{"formula": "tetragonal ZrSiO4", "sg": "I41/amd", "case": "phosphorus atom occupying a silicon lattice site (PSi), total magnetic moment 0 μB for q = +1 and 1 μB for q = 0", "xc": "DD-r²SCAN", "remark": "one charge is never the lowest (negative U); from an extrapolated curve; such values missed their lab check", "E_rel (q = 0, from the q = +1 geometry) [eV]": 0.87, "Huang–Rhys factor on the q = 0 potential energy surface, starting from the q = +1 structure": 14}
{"formula": "quartz (SiO2)", "sg": "P3221", "case": "phosphorus-phosphorus pair (PSi–PSi), total magnetic moment 0 μB for q = +2 and 1 μB for q = +1", "xc": "HISS", "remark": "one charge is never the lowest (negative U); the pair isn't bound at some charges; from an extrapolated curve; such values missed their lab check", "E_rel (q = +1, from the q = +2 geometry) [eV]": 4.14}
{"formula": "beta-Ga2O3", "sg": "C2/m", "case": "lithium-vacancy pair (LiGa–VO), mean bond lengths 2.00 Å to the 6 O neighbours of the Ga site and 1.87 Å to the 3 Ga neighbours of the O site, net magnetization 1 μB at charge -1 and 0 μB at charge -2, metastable configuration of charge -1", "xc": "DFT-HSE06", "remark": "one charge is never the lowest (negative U); such values missed their lab check", "E_rel (q = -1, from the q = -2 geometry) [eV]": 1.25, "Huang–Rhys factor on the q = -1 potential energy surface, starting from the q = -2 structure": 40, "effective phonon frequency ħΩ for charge state -1 in the -1/-2 configuration coordinate diagram [meV]": 26, "E_rel (q = -2, from the q = -1 geometry) [eV]": 1.43, "Huang–Rhys factor on the q = -2 potential energy surface, starting from the q = -1 structure": 38, "effective phonon frequency ħΩ for charge state -2 in the -1/-2 configuration coordinate diagram [meV]": 33}
{"formula": "cubic In2O3", "case": "hafnium-vacancy pair (HfIn–VO), In site in a shell of 6 O, mean radius 2.19 Å, charge states +3 and +2 with net moments of 0 μB and 1 μB respectively", "xc": "DFT-HSE06", "remark": "the pair isn't bound at some charges; such values missed their lab check", "E_rel (q = +3, from the q = +2 geometry) [eV]": 0.68, "Huang–Rhys factor on the q = +3 potential energy surface, starting from the q = +2 structure": 24, "effective phonon frequency ħΩ for charge state +3 in the +3/+2 configuration coordinate diagram [meV]": 22, "effective phonon frequency ħΩ for charge state +2 in the +3/+2 configuration coordinate diagram [meV]": 15}
{"formula": "cubic CaF2", "case": "sodium atom occupying a calcium lattice site (NaCa), total magnetic moment 2 μB for q = +1 and 1 μB for q = 0", "xc": "DD-r²SCAN", "remark": "such values missed their lab check", "E_rel (q = +1, from the q = 0 geometry) [eV]": 2.56, "E_rel (q = 0, from the q = +1 geometry) [eV]": 3.82}
{"formula": "diamond cubic Si", "sg": "Fd-3m", "case": "antimony-carbon pair (Sb_Si–C_i), total magnetic moment 1 μB for q = 0 and 0 μB for q = -1", "xc": "DD-r²SCAN", "remark": "such values missed their lab check", "E_rel (q = 0, from the q = -1 geometry) [eV]": 0.19, "Huang–Rhys factor on the q = 0 potential energy surface, starting from the q = -1 structure": 15, "effective phonon frequency ħΩ for charge state 0 in the 0/-1 configuration coordinate diagram [meV]": 13, "E_rel (q = -1, from the q = 0 geometry) [eV]": 0.16, "Huang–Rhys factor on the q = -1 potential energy surface, starting from the q = 0 structure": 11, "effective phonon frequency ħΩ for charge state -1 in the 0/-1 configuration coordinate diagram [meV]": 15}
{"formula": "ordered Hf0.5Zr0.5O2", "sg": "Pc", "case": "rhodium atom occupying a hafnium lattice site (RhHf), total magnetic moment 0 μB for q = -1 and 1 μB for q = -2", "xc": "DFT-r2SCAN", "remark": "such values missed their lab check", "E_rel (q = -1, from the q = -2 geometry) [eV]": 1.29, "Huang–Rhys factor on the q = -1 potential energy surface, starting from the q = -2 structure": 33, "effective phonon frequency ħΩ for charge state -1 in the -1/-2 configuration coordinate diagram [meV]": 34, "E_rel (q = -2, from the q = -1 geometry) [eV]": 1.30, "Huang–Rhys factor on the q = -2 potential energy surface, starting from the q = -1 structure": 39, "effective phonon frequency ħΩ for charge state -2 in the -1/-2 configuration coordinate diagram [meV]": 28}
{"formula": "zinc-blende GaAs", "case": "oxygen-vacancy pair (OAs–VAs), total spin moment of 1 μB in the +1 charge state and 0 μB in the 0 charge state, with a metastable structure in the +1 charge state", "xc": "DFT-HSE06", "remark": "one charge is never the lowest (negative U); from an extrapolated curve; such values missed their lab check", "E_rel (q = +1, from the q = 0 geometry) [eV]": 0.41}
{"formula": "baddeleyite (ZrO2)", "case": "carbon atom occupying an oxygen lattice site (CO), on O bonded to 4 Zr at 2.21 Å on average, magnetization 0 μB per cell at charge 0 and 1 μB per cell at charge -1, not the lowest-energy form at charge 0", "xc": "DFT-HSE06", "remark": "one charge is never the lowest (negative U); a lower electronic state was found; from an extrapolated curve; such values missed their lab check", "E_rel (q = -1, from the q = 0 geometry) [eV]": 3.90}
{"formula": "baddeleyite-type HfO2", "case": "tin-tantalum pair (SnHf–TaHf), total magnetic moment 1 μB for q = -2 and 2 μB for q = -3", "xc": "HISS", "remark": "the pair isn't bound at some charges; such values missed their lab check", "E_rel (q = -2, from the q = -3 geometry) [eV]": 0.93, "Huang–Rhys factor on the q = -2 potential energy surface, starting from the q = -3 structure": 17, "effective phonon frequency ħΩ for charge state -2 in the -2/-3 configuration coordinate diagram [meV]": 46, "E_rel (q = -3, from the q = -2 geometry) [eV]": 0.86, "Huang–Rhys factor on the q = -3 potential energy surface, starting from the q = -2 structure": 17, "effective phonon frequency ħΩ for charge state -3 in the -2/-3 configuration coordinate diagram [meV]": 44}
{"formula": "cubic BN", "case": "antisite nitrogen on the boron sublattice (NB), total spin moment of 1 μB in the -1 charge state and 0 μB in the -2 charge state, with a metastable structure in the -1 charge state", "xc": "DFT-HSE06", "remark": "such values missed their lab check", "E_rel (q = -1, from the q = -2 geometry) [eV]": 0.72, "Huang–Rhys factor on the q = -1 potential energy surface, starting from the q = -2 structure": 8.7, "effective phonon frequency ħΩ for charge state -1 in the -1/-2 configuration coordinate diagram [meV]": 73, "E_rel (q = -2, from the q = -1 geometry) [eV]": 0.89, "Huang–Rhys factor on the q = -2 potential energy surface, starting from the q = -1 structure": 9.9, "effective phonon frequency ħΩ for charge state -2 in the -1/-2 configuration coordinate diagram [meV]": 83}
{"formula": "4H-SiC", "case": "germanium-vacancy pair (GeSi–VSi), Si(h)–Si(h) pair, M = 2 μB (q = 0), M = 3 μB (q = -1), metastable at q = 0", "xc": "HISS", "remark": "the same atoms are lower as another defect; may be a broken-symmetry spin state; the pair isn't bound at some charges; such values missed their lab check", "E_rel (q = 0, from the q = -1 geometry) [eV]": 0.26, "Huang–Rhys factor on the q = 0 potential energy surface, starting from the q = -1 structure": 3.8, "effective phonon frequency ħΩ for charge state 0 in the 0/-1 configuration coordinate diagram [meV]": 55, "E_rel (q = -1, from the q = 0 geometry) [eV]": 0.26, "Huang–Rhys factor on the q = -1 potential energy surface, starting from the q = 0 structure": 3.8, "effective phonon frequency ħΩ for charge state -1 in the 0/-1 configuration coordinate diagram [meV]": 54}
{"formula": "antiferrodistortive TiSrO3", "case": "technetium atom occupying a titanium lattice site (TcTi), total magnetic moment 2 μB for q = +1 and 3 μB for q = 0", "xc": "DFT-HSE06", "remark": "depends on the cell's size; may include a distortion of the host itself; such values missed their lab check", "E_rel (q = +1, from the q = 0 geometry) [eV]": 0.93, "Huang–Rhys factor on the q = +1 potential energy surface, starting from the q = 0 structure": 16, "effective phonon frequency ħΩ for charge state +1 in the +1/0 configuration coordinate diagram [meV]": 49, "E_rel (q = 0, from the q = +1 geometry) [eV]": 0.96, "Huang–Rhys factor on the q = 0 potential energy surface, starting from the q = +1 structure": 16, "effective phonon frequency ħΩ for charge state 0 in the +1/0 configuration coordinate diagram [meV]": 51}
{"formula": "zinc-blende InP", "sg": "F-43m", "case": "antimony atom occupying an indium lattice site (SbIn), total magnetic moment 1 μB for q = +1 and 0 μB for q = 0", "xc": "DFT-r2SCAN", "remark": "such values missed their lab check", "E_rel (q = +1, from the q = 0 geometry) [eV]": 0.17, "Huang–Rhys factor on the q = +1 potential energy surface, starting from the q = 0 structure": 8.2, "effective phonon frequency ħΩ for charge state +1 in the +1/0 configuration coordinate diagram [meV]": 19, "E_rel (q = 0, from the q = +1 geometry) [eV]": 0.17, "Huang–Rhys factor on the q = 0 potential energy surface, starting from the q = +1 structure": 8.0, "effective phonon frequency ħΩ for charge state 0 in the +1/0 configuration coordinate diagram [meV]": 19}
{"formula": "α-Al2O3", "sg": "R-3c", "case": "carbon-vacancy pair (CO–VO), total magnetic moment 0 μB for q = 0 and 1 μB for q = -1", "xc": "DFT-r2SCAN", "remark": "a lower electronic state was found; such values missed their lab check", "E_rel (q = 0, from the q = -1 geometry) [eV]": 1.31, "Huang–Rhys factor on the q = 0 potential energy surface, starting from the q = -1 structure": 24, "effective phonon frequency ħΩ for charge state 0 in the 0/-1 configuration coordinate diagram [meV]": 46, "E_rel (q = -1, from the q = 0 geometry) [eV]": 1.41, "Huang–Rhys factor on the q = -1 potential energy surface, starting from the q = 0 structure": 26, "effective phonon frequency ħΩ for charge state -1 in the 0/-1 configuration coordinate diagram [meV]": 45}
{"formula": "wurtzite ZnO", "sg": "P63mc", "case": "nitrogen-hydrogen pair (N_O–H_i), total spin moment of 1 μB in the +1 charge state and 0 μB in the 0 charge state, with a metastable structure in the 0 charge state", "xc": "HISS", "remark": "such values missed their lab check", "E_rel (q = +1, from the q = 0 geometry) [eV]": 0.93, "E_rel (q = 0, from the q = +1 geometry) [eV]": 1.34}
{"formula": "zinc-blende Si0.5Ge0.5", "case": "silver atom occupying a silicon lattice site (AgSi), ordered alloy, total magnetic moment 1 μB for q = 0 and 2 μB for q = -1", "xc": "DD-r²SCAN", "remark": "the spin is unsure; such values missed their lab check", "E_rel (q = 0, from the q = -1 geometry) [eV]": 0.08, "Huang–Rhys factor on the q = 0 potential energy surface, starting from the q = -1 structure": 5.3, "effective phonon frequency ħΩ for charge state 0 in the 0/-1 configuration coordinate diagram [meV]": 15, "E_rel (q = -1, from the q = 0 geometry) [eV]": 0.08, "Huang–Rhys factor on the q = -1 potential energy surface, starting from the q = 0 structure": 4.8, "effective phonon frequency ħΩ for charge state -1 in the 0/-1 configuration coordinate diagram [meV]": 16}
{"formula": "wurtzite GaN", "sg": "P63mc", "case": "interstitial tantalum (Ta_i), total spin moment of 1 μB in the +2 charge state and 0 μB in the +1 charge state, with a metastable structure in the +1 charge state", "xc": "DFT-HSE06", "remark": "the same atoms are lower as another defect; a lower electronic state was found; such values missed their lab check", "E_rel (q = +2, from the q = +1 geometry) [eV]": 0.61, "Huang–Rhys factor on the q = +2 potential energy surface, starting from the q = +1 structure": 26, "effective phonon frequency ħΩ for charge state +2 in the +2/+1 configuration coordinate diagram [meV]": 19, "E_rel (q = +1, from the q = +2 geometry) [eV]": 0.75, "Huang–Rhys factor on the q = +1 potential energy surface, starting from the q = +2 structure": 29, "effective phonon frequency ħΩ for charge state +1 in the +2/+1 configuration coordinate diagram [meV]": 23}
{"formula": "rhombohedral Sb2Te3", "sg": "R-3m", "case": "interstitial Ti", "xc": "DFT-HSE06", "remark": "an unsure finite-size correction; a lower state may be missing; a charge may not be stable; unreliable, as a larger cell changes the relaxation energy greatly; this method missed its lab check on levels", "Franck–Condon relaxation energy on electron trapping by the +3 charge state [eV]": 0.05}
{"formula": "beta-Si3N4", "sg": "P63/m", "case": "O on N's site next to a vacancy of N, on the N site with 3 Si neighbours at a mean 1.73 Å and the N site with 3 Si neighbours at a mean 1.74 Å, net spin 0 μB at charge -2 and 1 μB at charge -3", "xc": "HISS", "remark": "such values missed their lab check", "E_rel (q = -2, from the q = -3 geometry) [eV]": 1.08, "Huang–Rhys factor on the q = -2 potential energy surface, starting from the q = -3 structure": 21, "effective phonon frequency ħΩ for charge state -2 in the -2/-3 configuration coordinate diagram [meV]": 44, "E_rel (q = -3, from the q = -2 geometry) [eV]": 1.01, "Huang–Rhys factor on the q = -3 potential energy surface, starting from the q = -2 structure": 20, "effective phonon frequency ħΩ for charge state -3 in the -2/-3 configuration coordinate diagram [meV]": 43}
{"formula": "cubic GaP", "case": "vanadium atom occupying a gallium lattice site, total magnetic moment 2 μB for q = 0 and 3 μB for q = -1", "xc": "DFT-r2SCAN", "remark": "such values missed their lab check", "E_rel (q = 0, from the q = -1 geometry) [eV]": 0.17, "Huang–Rhys factor on the q = 0 potential energy surface, starting from the q = -1 structure": 8.9, "effective phonon frequency ħΩ for charge state 0 in the 0/-1 configuration coordinate diagram [meV]": 18, "E_rel (q = -1, from the q = 0 geometry) [eV]": 0.16, "Huang–Rhys factor on the q = -1 potential energy surface, starting from the q = 0 structure": 8.4, "effective phonon frequency ħΩ for charge state -1 in the 0/-1 configuration coordinate diagram [meV]": 18}
{"formula": "rutile GeO2", "sg": "P42/mnm", "case": "Pd on Ge's site, net spin 0 μB at charge 0 and 1 μB at charge -1", "xc": "HISS", "remark": "such values missed their lab check", "E_rel (q = 0, from the q = -1 geometry) [eV]": 1.16, "Huang–Rhys factor on the q = 0 potential energy surface, starting from the q = -1 structure": 16, "effective phonon frequency ħΩ for charge state 0 in the 0/-1 configuration coordinate diagram [meV]": 69, "E_rel (q = -1, from the q = 0 geometry) [eV]": 1.23, "Huang–Rhys factor on the q = -1 potential energy surface, starting from the q = 0 structure": 17, "effective phonon frequency ħΩ for charge state -1 in the 0/-1 configuration coordinate diagram [meV]": 68}
{"formula": "rutile TiO2", "sg": "P42/mnm", "case": "palladium atom occupying a titanium lattice site (PdTi), total magnetic moment 2 μB for q = +2 and 1 μB for q = +1", "xc": "DD-r²SCAN", "remark": "the same atoms are lower as another defect; depends on the cell's size; from an extrapolated curve; such values missed their lab check", "E_rel (q = +2, from the q = +1 geometry) [eV]": 0.93, "Huang–Rhys factor on the q = +2 potential energy surface, starting from the q = +1 structure": 29}
{"formula": "sinoite (Si2N2O)", "case": "phosphorus atom occupying a silicon lattice site (PSi), total magnetic moment 1 μB for q = 0 and 0 μB for q = -1", "xc": "DFT-HSE06", "remark": "one charge is never the lowest (negative U); it has rearranged away from the named sites; such values missed their lab check", "E_rel (q = 0, from the q = -1 geometry) [eV]": 2.56, "E_rel (q = -1, from the q = 0 geometry) [eV]": 2.40}
{"formula": "wurtzite AlN", "sg": "P63mc", "case": "antisite aluminum on the nitrogen sublattice (AlN), total magnetic moment 2 μB for q = +2 and 3 μB for q = +1", "xc": "DFT-HSE06", "remark": "such values missed their lab check", "E_rel (q = +2, from the q = +1 geometry) [eV]": 1.07, "Huang–Rhys factor on the q = +2 potential energy surface, starting from the q = +1 structure": 28, "effective phonon frequency ħΩ for charge state +2 in the +2/+1 configuration coordinate diagram [meV]": 33, "E_rel (q = +1, from the q = +2 geometry) [eV]": 1.34, "Huang–Rhys factor on the q = +1 potential energy surface, starting from the q = +2 structure": 41, "effective phonon frequency ħΩ for charge state +1 in the +2/+1 configuration coordinate diagram [meV]": 29}
{"formula": "zinc-blende ZnS", "case": "copper atom occupying a zinc lattice site (CuZn), total magnetic moment 1 μB for q = 0 and 0 μB for q = -1", "xc": "DFT-HSE06", "remark": "such values missed their lab check", "E_rel (q = 0, from the q = -1 geometry) [eV]": 0.26, "Huang–Rhys factor on the q = 0 potential energy surface, starting from the q = -1 structure": 12, "effective phonon frequency ħΩ for charge state 0 in the 0/-1 configuration coordinate diagram [meV]": 17, "E_rel (q = -1, from the q = 0 geometry) [eV]": 0.27, "Huang–Rhys factor on the q = -1 potential energy surface, starting from the q = 0 structure": 12, "effective phonon frequency ħΩ for charge state -1 in the 0/-1 configuration coordinate diagram [meV]": 18}
{"formula": "luzonite-type Ga0.75Al0.25As", "case": "rhodium atom occupying an aluminum lattice site (RhAl), ordered alloy", "xc": "DFT-HSE06", "remark": "a lower state may be missing; a charge may not be stable; unreliable, as a larger cell changes the relaxation energy greatly", "Franck–Condon relaxation energy on electron trapping by the +1 charge state [eV]": 0.21, "mean energy of the phonons coupled to electron capture by a center of charge +1 [meV]": 18}
{"formula": "cubic C", "sg": "Fd-3m", "case": "oxygen substitutional (OC), total magnetic moment 0 μB for q = 0 and 1 μB for q = -1", "xc": "HISS", "remark": "the spin is unsure; may be a broken-symmetry spin state; such values missed their lab check", "E_rel (q = 0, from the q = -1 geometry) [eV]": 0.28, "Huang–Rhys factor on the q = 0 potential energy surface, starting from the q = -1 structure": 4.1, "effective phonon frequency ħΩ for charge state 0 in the 0/-1 configuration coordinate diagram [meV]": 69, "E_rel (q = -1, from the q = 0 geometry) [eV]": 0.24, "Huang–Rhys factor on the q = -1 potential energy surface, starting from the q = 0 structure": 3.8, "effective phonon frequency ħΩ for charge state -1 in the 0/-1 configuration coordinate diagram [meV]": 63}
{"formula": "monoclinic ZnGaInO4", "sg": "P2/m", "case": "aluminum-vacancy pair (AlGa–VZn), ordered cation arrangement, net magnetization 1 μB (q = +1), 0 μB (q = 0)", "xc": "HISS", "remark": "one charge is never the lowest (negative U); such values missed their lab check", "E_rel (q = +1, from the q = 0 geometry) [eV]": 1.57, "Huang–Rhys factor on the q = +1 potential energy surface, starting from the q = 0 structure": 44, "effective phonon frequency ħΩ for charge state +1 in the +1/0 configuration coordinate diagram [meV]": 32, "E_rel (q = 0, from the q = +1 geometry) [eV]": 1.73, "Huang–Rhys factor on the q = 0 potential energy surface, starting from the q = +1 structure": 45, "effective phonon frequency ħΩ for charge state 0 in the +1/0 configuration coordinate diagram [meV]": 36}